Simulation summary

We ran MS-B86bl on a (010) surface slab of CuAl2 (~8 Å thick ({110} of the parent cubic lattice), outermost Cu replaced by Ru) (remark: doubtful) and found that its N(E) within ~0.2 eV of EF is 0.369 states/eV per atom. When GaTi2 (001) (space group Cmcm, no. 63) (11.3 Å thick film) is calculated with DFT-LDA (remark: doubtful: it includes the strain energy of another functional's geometry), the surface energy σ is 2.1 J m-2. We ran DFT (PBEsol) on Ga on the In site (GaIn) in InAg2Mg2 (space group P4/mbm, no. 127) (1-in-6 replacement) and found that its energy of substitution is 0.3 eV. We ran EAM (force field) on Ni5Cu4 (space group I4/mmm) and found that its bulk modulus K is 148 GPa. When Ga3NAsSb (010) (space group Imm2, no. 44) (5.9 Å thick film) is calculated with HSE06 hybrid DFT, the theoretical bandgap is 0.0 eV. When BaSrO2 (space group P-6m2) is calculated with r2SCAN meta-GGA, the formation energy is -2.8 eV per atom. When Ag on the Sb site (AgSb) (site 3 of 3) in hexagonal Sb2Te (with 4.17% silver) is calculated with r²SCAN+rVV10, the N(E) within ~0.4 eV of EF is 0.246 states/eV per atom. When CdPb2SSe2 (100) (space group I4mm, no. 107) (8.4 Å thick film) is calculated with PET-OMat-S (machine-learned potential), the surface energy σ is 0.2 J m-2.